Computed values

According to DFT (PBE), Ca3MnAg5 (space group R-3) has an E_form of -0.16 eV/atom.

At the DFT (PBEsol) level, HfTa3Cr2C6 (space group C2) (FM ordering) shows an E_form of -0.41 eV/atom.

At the PBE+U level, Eu2NdPd2 (space group R-3) shows an E_form of -0.61 eV/atom.

At the DFT (PBE) level, Sc2O3 (space group R-3c) shows an E_form of -3.52 eV/atom. In experiments on Sc2O3 (Ia-3), the formation enthalpy is -1908 kJ/mol.

According to LAK, GaAlNAs (space group P3m1) has an E_form of -0.40 eV/atom.

At the DFT-LDA level, GaB3PSb2As (space group Pm) shows an E_form of 0.21 eV/atom.

At the DFT (PBEsol) level, Ti2TaW3Al10 (space group P4mm) (remark: doubtful: it includes the strain energy of another functional's geometry) shows an E_form of -0.19 eV/atom.

According to PET-OMat-S (machine-learned potential), TiCo6Pb3Si3 (space group P3m1) has an E_form of 0.06 eV/atom.